Simulation summary

compound, system, method, height gained by the chlorine atom after 13.45 fs [Å], height gained by the chlorine atom after 25.25 fs [Å], height gained by the chlorine atom after 42.32 fs [Å], height gained by the chlorine atom after 64.02 fs [Å], height gained by the chlorine atom after 85.92 fs [Å]
"initially bare Cu(111), then modified (added Cl: 1.5 per nm²)", "recoil ejection of Cl from the surface, kick along the outward normal to the Cl atom, which has 3 Cl-Cu bonds to the surface and is outermost, 0.66 nm² cell at 0 K, one trajectory after a recoil of 3.672 eV", r²SCAN molecular dynamics, 0.58, 1.02, 1.55, 2.08, 2.51